DFT results

Q: What does rSCAN give for Pt2SO (Fmmm) (remark: doubtful: it includes the strain energy of another functional's geometry)?
A: The ΔE$_{mix}$ vs. P42/mmc PtS and P42/mmc PtO is 59.24 meV atom⁻¹.